DFT results

r²SCAN gives ruthenium on the nitrogen site in tetragonal Ti2CN (#141) (atomically ordered alloy) (remark: not checked against measurements) a Ru impurity formation energy, referenced to bulk Ru and N2 of 8.37 eV. r2SCAN on r2SCAN+rVV10 geometries gives an O atom (in a molecule with no bond to the surface; bonded to C and Si; accepting an H bond from O; one of 2 alike) of intact adsorbed SiPh(OMe)3 on a-SiO2 (4.1 OH/nm²) (adsorbed at a surface density of 0.69 × 10¹⁴ per cm²) (remark: one small patch, and a learned potential made the glass; the surface is metastable, as it has a lower form) a ground-state partial charge on O from Bader analysis of -1.39 e, a QTAIM charge of O in the presence of the core hole, including the hole's charge of -0.79 e, a gain in QTAIM electron population of the adsorbate due to the core hole (exaggerates the charge transfer) of 0.07 and a difference between the highest and lowest initial-state O 1s shifts of like atoms of 0.07 eV. PBE0-D3(BJ)//ωB97X-D3(BJ) predicts that the gas-phase protolysis SiH2Cl2 + (CH3)3CNH2 → SiHCl2NHC(CH3)3 + H2 has a reaction enthalpy ΔH_r (298 K) of -63.7 kJ/mol. rev-vdW-DF2 + harmonic transition-state theory predicts that inward diffusion of O at the Ru/Si-terminated CsCl-type RuSi(110) surface (the most weakly bound atom of an adsorbed layer of 5.5 O atoms/nm² (4 per cell), with the others left on the surface, from its most stable site on the surface to that 2.15 to 4.3 Å deep) (remark: not checked against measurements; the layer reconstructs the surface, and other reconstructions may be lower) has a base-10 logarithm of the rate constant in s⁻¹ at 200 °C of -26.3, a base-10 logarithm of the rate constant in s⁻¹ at 300 °C of -19.5 and a base-10 logarithm of the rate constant in s⁻¹ at 400 °C of -14.6. ωB97X-D3(BJ) predicts that gaseous Mo(CO)4(NH3)⁻ (doublet, anion of: amminetetracarbonylmolybdenum) has a shortest centre–ligand Mo–C bond distance of 1.920 angstrom, a largest Mo–C separation between centre and ligand of 2.024 angstrom, a R_Mo–N of 2.358 angstrom, a smallest carbon–molybdenum–carbon angle of 88 °, a maximum bond angle θ(C-Mo-C) of 168 ° and a min ∠C-Mo-N of 89 °. PBEsol (partly with r2SCAN force constants) + T-matrix and Boltzmann transport predicts that F on C's site in 4H-SiC (P63mc) (4H polytype, hexagonal (h) C site, charge +1, F relaxed off the site, no free-carrier scattering, 1e20 defects/cm³, averaged over directions) (remark: the same calculation in r2SCAN missed its lab check on dopants that give free carriers; the defect's scattering is probably a little low; from a small supercell, whose images affect the defect strongly; rough, as an atom is too loosely held to be harmonic) has a relative decrease in lattice thermal conductivity κ_L at 300 K of 68 % and an increase in thermal resistivity at 300 K of 5.0 m K/kW. transition-state theory on ωB97M-V//r2SCAN+rVV10 gives the reaction O-H* + HfCp(NMe2)3 → O-Hf(NMe2)3* + CpH (HfCp(NMe2)3 = (cyclopentadienyl)tris(dimethylamido)hafnium) on a-Si2N2O with NH2, OH and NH surface densities of 1.7, 3.4 and 3.4 nm⁻² (supercell area 1.18 nm², p_gas = 10 Pa) (remark: r2SCAN+rVV10 missed its lab check on sticking probabilities; its edge-sharing tetrahedra may be unusually reactive; one patch of a glass that a learned potential made; the slab has a lower form; with estimated vibrations) a log10 of the surface reaction rate constant relative to the adsorbed state, k in s⁻¹, T = 250 °C of 2.3. CCSD(T)//ωB97X-D3(BJ) predicts that the gas-phase dissociative ionization e⁻ + IrMe(CO) → Ir(CO) + CH3⁺ + 2 e⁻ (remark: not checked against measurements) has a thermodynamic threshold (T = 0 K) of 12.20 eV. HISS predicts that N on Si's site near the interface of HfO2/SiO2 on Si0.75Ge0.25(001) strained to Si (d = 2.7 Å into Si0.75Ge0.25, measured from interface 1 (SiO2 on the upper (001) face of Si0.75Ge0.25)) (remark: one site in one model; one charge is only metastable; the same calculation in HSE06 missed its lab check) has a (+1/0) charge transition level above the VBM of Si0.75Ge0.25 of -0.28 eV. a collision-limit estimate on PBE0-D3(BJ) predicts that the gas-phase reaction GaF3(C2H4) → GaF3 + C2H4 (remark: not checked against measurements) has an upper-bound log10 k(p→∞) at 200 °C, with k in s⁻¹ of 9.0, an upper-bound log10 k(p→∞) at 300 °C, with k in s⁻¹ of 10.3 and an upper-bound log10 k(p→∞) at 400 °C, with k in s⁻¹ of 11.2. r²SCAN gives a Ga atom (bonded to 5 O; to 4 O without the defect; 3.68 Å from the defect) at interstitial H (charge -1; as H on metal; nearest metals Zn at 1.7 Å, In at 1.8 Å, Zn at 2.9 Å, Ga at 3.2 Å and In at 3.4 Å) in melt-quenched amorphous InGaZnO4 (quench rate 270 K/ps) (remark: not checked against measurements; a learned potential made the glass; usually not the lowest form at this charge; includes a lasting rearrangement of the glass; without the cell's charged background, about 0.2 eV higher per unit of positive charge; with the core hole its sign may differ) a Ga 1s binding energy shift without final-state effects, relative to the Ga average in the defect-free film of -0.06 eV and an initial-state chemical shift of the Ga 1s XPS binding energy from the same atom's defect-free value of -0.34 eV. LAK on r2SCAN geometries gives an In atom (bonded to 5 O; 3.77 Å from the defect) at an O vacancy holding one H (charge +1; as H on metal; the missing O was bonded to 3 In and 1 Zn; nearest metals Zn at 2.0 Å, In at 2.2 Å, In at 2.5 Å, In at 2.5 Å and In at 3.6 Å) in a-InGaZnO (In:Ga:Zn = 3:1:2) (remark: such values missed their lab check, which had only other elements; a learned potential made the glass) a ¹¹⁵In quadrupolar coupling constant C_Q of 320 MHz.